First-principles data

When TiAg (P4/mmm) is calculated with RPA@PBEsol (remark: doubtful: it includes the strain energy of another functional's geometry), the energy difference ΔE with respect to the R-3m ordered configuration is -69.03 meV/atom.